DFT results

When the (010) surface of RuNi3N (space group C2/m) (5.9 Å film) is calculated with r2SCAN+rVV10 (remark: doubtful: it includes the strain energy of another functional's geometry), the E_surf is 2.51 J/m2.
When the monoclinic In₂Ga₂P₃Bi(010) surface (space group Cm, #8) (4.1 Å film) is calculated with DFT (LDA) (remark: doubtful: it includes the strain energy of another functional's geometry), the E_surf is 0.52 J/m2.
We ran DFT-PBE on the orthorhombic MoGeSi(100) surface (space group Pnma, #62) (12.4 Å film) (remark: doubtful: it includes the strain energy of another functional's geometry) and found that its E_surf is 1.99 J/m2.
We ran DFT (LDA) on the 6H-zinc sulfide(10-10) surface (space group P6₃mc, #186) (10.8 Å film) and found that its E_surf is 1.02 J/m2.
When the orthorhombic NbTaLi₂O₆(010) surface (space group Amm2, #38) (9.8 Å film) is calculated with DFT-PBEsol, the E_surf is 0.21 J/m2.
When the hexagonal NbTaN₂(11-20) surface (space group P-6m2, #187) (5.9 Å film) is calculated with DFT-PBEsol, the E_surf is 2.88 J/m2.
When the orthorhombic MoTi(100) surface (space group Cmmm, #65) (7.9 Å film) is calculated with DFT (LDA) (remark: doubtful: it includes the strain energy of another functional's geometry), the E_surf is 2.77 J/m2.
When the rock-salt lead selenide(110) surface (space group Fm-3m, #225) (15.4 Å film) is calculated with CHGNet 0.3.0 (machine-learned potential), the E_surf is 0.17 J/m2.
When the antifluorite magnesium germanide(111) surface (space group Fm-3m, #225) (11.0 Å film) is calculated with MACE-MPA-0 (machine-learned potential), the E_surf is 0.66 J/m2.
When the (110) surface of IrCoAl2 (space group Fm-3m) (4.1 Å film) is calculated with MACE-MPA-0 (machine-learned potential), the E_surf is 2.05 J/m2.
When the B20 cobalt monogermanide(001) surface (9.3 Å film) is calculated with DFT (r2SCAN), the E_surf is 1.14 J/m2.
We ran DFT-PBE on the ferroelectric sodium nitrite(110) surface (5.9 Å film) and found that its E_surf is 0.15 J/m2.
When the α-cristobalite-like carbon dioxide(001) surface (5.6 Å film) is calculated with PBE+D4 (remark: doubtful: it includes the strain energy of another functional's geometry), the E_surf is -0.46 J/m2.
When the cubic AlMn₃(110) surface (space group Fm-3m, #225) (4.0 Å film) is calculated with DFT (LDA) (remark: not the ground state; doubtful: it includes the strain energy of another functional's geometry), the E_surf is 2.55 J/m2.
We ran revPBE on the monoclinic Hg₅Se₂Te₃(100) surface (space group C2, #5) (5.1 Å film) (remark: doubtful: it includes the strain energy of another functional's geometry) and found that its E_surf is 0.19 J/m2.
When the rhombohedral NbTaC₂(11-20) surface (space group R-3m, #166) (7.8 Å film) is calculated with DFT (LDA), the E_surf is 3.80 J/m2.
When the orthorhombic Ga₂AlP₃(100) surface (space group Cmc2₁, #36) (11.6 Å film) is calculated with DFT-PBE, the E_surf is 0.63 J/m2.
When the NiAs-type platinum monobismuthide(10-10) surface (3.8 Å film) is calculated with DFT-PBEsol, the E_surf is 0.70 J/m2.
When the wurtzite indium nitride(11-20) surface (space group P6₃mc, #186) (3.5 Å film) is calculated with DFT-PBEsol, the E_surf is 1.22 J/m2.
When the (100) surface of Fe3Ni2 (space group C2/m) (17.0 Å film) is calculated with DFT-PBEsol, the E_surf is 2.47 J/m2.
When the beta-gallium oxide(100) surface (space group C2/m, #12) (5.9 Å film) is calculated with DFT-PBE (remark: doubtful: it includes the strain energy of another functional's geometry), the E_surf is 0.35 J/m2.
When the (100) surface of LaNi2Ge2 (space group I4/mmm) (4.2 Å film) is calculated with DFT-PBEsol, the E_surf is 1.40 J/m2.
We ran MACE-MPA-0 (machine-learned potential) on the ilmenite cadmium metastannate(0001) surface (10.0 Å film) and found that its E_surf is 0.62 J/m2.
We ran DFT-PBEsol on the (110) surface plane of monoclinic gallium niobate (GaNbO₄) (space group C2/m, #12) (7.2 Å film) and found that its E_surf is 0.63 J/m2.